formula, symmetry, system, method, remark, result
diamond cubic Si, Fd-3m, "N-S pair (NSi–SSi), ground-state configuration in each charge state", hybrid DFT (HSE06), -, (0/+) defect level above the top of the valence band 1.06 eV; ∂(ε(+1/0) − E_VBM)/∂P -10 meV/GPa; d[EC − ε(+1/0)]/dP -8 meV/GPa
"Sc-W co-doped Pbcn HfO2 (12.5 cat.% Sc, 6.25 cat.% W)", -, "zero pressure, one Hf26Sc4W2O64 SQS", r²SCAN+rVV10, -, unit-cell volume per cation site 36.19 Å3
rutile SnO2, -, "substitutional Tc impurity at the Sn site (TcSn), charge +2, spin 1/2, about D2h symmetry, nucleus: O with 3 Sn at 2.05 to 2.07 Å, 3.62 Å from the atom with the most spin, mean of 4 alike", PBEsol on HSE06 geometries, -, "a_iso(¹⁷O) -1.03 MHz; axial component of the ¹⁷O hyperfine tensor, (A∥ − A_iso)/2 -0.52 MHz; e²qQ/h for ¹⁷O 6.61 MHz; Voronoi spin population of the atom 0.002 electrons"
SiHCl3* dissociation into SiCl3* and H* on Si-terminated Mo3Si(110) with 7.4 preadsorbed Br atoms per nm², -, lateral cell area: 1.35 nm², RPBE//rev-vdW-DF2, "the layer rearranges into a higher form than its reference, and a lower one may exist; DFT didn't follow the whole path; it binds differently on the clean surface; the clean surface's value is doubtful", ΔETS relative to the clean surface (gas-phase reference for both) 2.41 eV
vacant N site near the boundary between SiO2 and GaN(1-100), -, "6.2 Å into the GaN from interface 1, total charge +1, reaction: the N vacancy + H2 → 2 H on its cations", HISS, one path at one site in one model; the start is hardly a minimum; not checked against measurements, forward reaction barrier 0.04 eV; energy of reaction (final minus initial state) -2.11 eV
HfSiO4, I41/amd, C on Hf's site, hybrid DFT (HSE06), a charge may not be stable; the host's gap may be too narrow, (0/+) defect level above the top of the valence band 1.14 eV; (0/+) defect level below the bottom of the conduction band 6.11 eV
2H-MoSe2, -, substitutional Sc impurity at the Mo site (ScMo), DD-RSH-CAM, a charge may not be stable; this method missed its lab check, lower limit of the stable charge states -3 e
surface reaction MoOCl3_ads → MoOCl2_ads + Cl_ads on Mo(110) with 14.3 × 10¹⁴ cm⁻² of preadsorbed Al, -, lateral cell area: 1.12 nm², harmonic transition-state theory on RPBE//rev-vdW-DF2, "may be too fast, as any rise to the separated fragments isn't counted", log10 of the reactive sticking coefficient at 300 °C 0.0
surface obtained by adding 1.0 Cl atoms per nm² to bare Cu(100), -, "recoil ejection of CuCl from the surface, single trajectory, E_recoil = 5.193 eV, whole-group kick of CuCl (shared ligands counted) outward along the surface normal, 8 Cu-Cu + 3 Cl-Cu anchoring bonds, Cu depth 1.67 Å below the highest atom, 1.01 nm² cell at 0 K", r²SCAN molecular dynamics, -, CuCl restoring force (t = 16.71 fs) 1.89 eV/Å; CuCl restoring force (t = 34.89 fs) 1.88 eV/Å; CuCl restoring force (t = 54.19 fs) 1.65 eV/Å; CuCl restoring force (t = 80.81 fs) 1.18 eV/Å; CuCl restoring force (t = 107.09 fs) 1.12 eV/Å; CuCl restoring force (t = 142.27 fs) 0.90 eV/Å
monoclinic HfO2, -, "Sc-vacancy pair (ScHf–VO), ground-state configuration in each charge state", DD-r²SCAN, the supercell may bias an open shell's anisotropy; not checked against measurements, "rate of change of formation energy with (001) in-plane biaxial tensile strain at charge 0 26 meV/%; dE_f/dε (uniaxial stress ∥ [100], tensile ε > 0, q = 0) -6 meV/%"
bare (100) surface of MgO, -, "ordered monolayer of the amine C18H39N (R-NH2 → RNH2*, R = octadecyl), 3.79 molecules/nm², 1 per cell", BEEF-vdW on rev-vdW-DF2 geometries, this kind of calculation missed its lab check; such changes were mostly too negative, Φ_coated − Φ_uncoated (step in E_vac at zero band bending) -1.29 eV
1T-HfS2, P-3m1, interstitial Ti (Ti_{i}), hybrid DFT (HSE06), a lower state may be missing; a less sure level; this method missed its lab check on levels, emission FWHM at 300 K for hole capture in charge state +2 0.39 eV
Ge (Fd-3m) doped with 0.781 at.% substitutional Cd (3.4×10²⁰ cm⁻³), -, "neutral dopants in a periodic supercell, undoped r2SCAN lattice parameters, without SOC, CBM taken at L", TASK on r²SCAN geometries, not checked against measurements, εv − εF for the undoped host with a jellium background at matched hole concentration 0.360 eV
elementary step *AlCl → *Al + *Cl on Rh(100), -, -, optB88-vdW//rev-vdW-DF2, this method puts whole depositions too far uphill, energy of reaction with all species adsorbed separately 0.15 eV
amorphous In-Ga-Zn oxide (In:Ga:Zn = 2:1:1), -, "O atom (neighbours Ga at 1.83 Å (which has 4 O), Zn at 1.94 Å (4 O), In at 2.11 Å (5 O); 3.02 Å from the defect) at an O vacancy (charge +2; the missing O was bonded to 1 In, 2 Ga and 1 Zn; nearest metals Ga at 2.1 Å, Ga at 2.3 Å, In at 2.7 Å, Ga at 3.0 Å and Zn at 3.0 Å), 1 eV broadening, energy scale calibrated to ZnO's measured peak", r²SCAN with a full core hole, not checked against measurements; a learned potential made the glass; includes a lasting rearrangement of the glass, "X-ray absorption cross-section σ at O K-edge peak 1 of 3 0.93 Mb; O K-edge absorption cross section at the 2nd of 3 peaks 0.88 Mb; σ_peak (O K-edge XAS, peak 3 of 3) 0.39 Mb"
CHF3 adsorbed on bare bixbyite Y2O3(111), -, "coverage 0.52 per nm², intact", HSE06-D3//r²SCAN+rVV10, not checked against measurements, "energy of adsorption, negative when adsorption is favorable -0.67 eV"
amorphous In-Ga-Zn-O (In:Ga:Zn = 5:1:3), -, "In atom (bonded to 6 O; 3.86 Å from the defect) at an O vacancy with one H 2.4 Å away (charge -1; as H on metal; the missing O was bonded to 2 In, 1 Ga and 1 Zn; the metals nearest to the vacant site are In at 1.5 Å, In at 1.8 Å, Zn at 2.6 Å, Ga at 2.9 Å and Zn at 3.7 Å)", DFT (r2SCAN), "such values missed their lab check, which had only other elements; a learned potential made the glass; it may ionize in a larger cell; metals trap two of the electrons, and in HSE06 such forms are almost never as stable as charge +1", nuclear quadrupole interaction constant C_Q(¹¹⁵In) -322 MHz; asymmetry parameter η of the electric field gradient tensor 0.67
clean C54-TiSi2(001) slab, -, "O atom (bonded to Si and Ti of the surface) of reacted SO2 (split into 2 × O (on Si and Ti) and S (on Si and Ti)), coverage 0.64 × 10¹⁴ cm⁻²", r²SCAN ΔSCF on r²SCAN+rVV10 geometries, "its lab check passed, but had no case like this; the thin slab distorts; the surface is metastable, as it has a lower form; other products may be lower", "O 1s core-level binding energy (CLBE, Fermi-level reference, aligned to one measured peak) 529.90 eV"
C40 VSi2(0001) / 4 atomic planes of hcp Ru(0001) / C40 VSi2(0001) junction, -, "stacking listed from the bottom, 1:3:1 coincidence supercell, up to 2.2% strain, close-packed rows aligned", DFT (PBEsol), the same calculation in r2SCAN missed its lab check; an idealized interface, work of adhesion (between the lower VSi2 and the Ru) 5.20 J/m²
a-In-Ga-O (cation ratio In:Ga = 1:1), -, "O atom (bonded to 2 In and 1 Ga; to 3 In and 1 Ga without the defect; 3.72 Å from the defect) at an O vacancy (charge +2; the missing O was bonded to 3 In and 1 Ga; nearest metals In at 2.0 Å, In at 2.1 Å, Ga at 2.3 Å, In at 2.5 Å and Ga at 3.3 Å)", LAK on r²SCAN geometries, such values missed their lab check; a learned potential made the glass, C_Q (e²qQ/h) of ¹⁷O 5.43 MHz
the aqueous cleavage of the Si-O bond of Si(NH2)3-OSiH3 (a cluster model of silicon oxynitride) by water (helped by NH3), -, "3 further explicit waters, etchant at 1 mol/L, associative path", ωB97M-V/SMD//B3LYP-D4, "this method missed its lab check; the change with temperature is unreliable; probably overstates the barrier, as another protonated group would leave first", "effective activation Gibbs energy at 80 °C (maximum rise above the lowest preceding minimum, reactants and off-path minima included) 74.9 kJ/mol; lg(k/s⁻¹) per bond from Eyring theory at 80 °C and c(etchant) = 1 mol/L 1.8"
amorphous In-Ga-Zn-O (In:Ga:Zn = 1:1:2), -, "O atom (bonded to 1 In, 1 Ga and 1 Zn at 1.86 to 2.07 Å), non-defective cell, melt-quench realization 7", r²SCAN with semicore states, such values missed their lab check; a learned potential made the glass, C_Q (e²qQ/h) of ¹⁷O 3.27 MHz
nitrided SiO2 on Si-lattice-matched strained Si0.75Ge0.25(110), -, "Si dangling bond (backed by three O) (charge +1; 5.7 Å into the amorphous SiO2 from the interface; nearest its centre are Si at 0.0 Å, O at 1.5 Å and O at 1.5 Å) in a stack", PBEsol on HSE06 geometries, atoms' shifts narrowly missed their lab check; one small model of the interface, "change in initial-state Si 2p binding energy caused by the defect at one atom 0.0 Å from its centre 2.98 eV; defect-induced O 1s XPS binding energy shift in the initial-state approximation for an atom located 1.5 Å from the center of the defect, ranked 3rd of the 3 types there in descending order of value 2.15 eV; initial-state contribution to the defect-induced O 1s binding-energy shift ΔEB of an individual atom 1.5 Å from the defect center (algebraically 2nd highest of 3 distinct shifts at that distance) 2.24 eV; defect-induced initial-state O 1s binding-energy shift for one atom 1.5 Å from the defect center (highest value among 3 site types at that distance) 2.33 eV; mean initial-state Si 2p core-electron binding energy shift (ΔCEBE) induced by the defect on 2 atoms lying 3.1 Å from its centre, the lower in value of 2 classes at that radius 1.08 eV; initial-state Si 2p BE shift due to the defect for the atom with the higher of 2 distinct values 3.1 Å from its center 1.16 eV"
amorphous InGaZnO4 (cooled at 3 K/ps), -, "O atom (neighbours Ga at 1.91 Å (which has 5 O), In at 2.07 Å (5 O), In at 2.12 Å (5 O); 2.42 Å from the defect) at an O vacancy (charge +2; the missing O was bonded to 3 In and 1 Zn; nearest metals In at 2.2 Å, In at 2.3 Å, In at 2.6 Å, Zn at 2.7 Å and Ga at 3.1 Å), 1 eV broadening, energy scale calibrated to ZnO's measured peak", r²SCAN with half a core hole, such values missed their lab check; a learned potential made the glass, "E_peak (O K-edge XAS, peak 5 of 5) 546.7 eV"